DFT results

crystal  system  method  result
polar orthorhombic (Pca21) Hf0.5Zr0.5O2 with C on 6.25% of the cation sites  stress-free, one quasi-random Hf15Zr15C2O64 cell, lowest unconstrained path found for polarization reversal in 32 formula units  r2SCAN+rVV10  cell volume per cation at the saddle point 34.70 Å3; theoretical energy band gap (at the transition state) 3.72 eV
Te-doped tetragonal HfO2 (P42/nmc) with 3.12% of the cation sites substituted  stress-free, Hf31TeO64 SQS supercell, one configuration  r2SCAN+rVV10  volume per cation site 33.30 Å3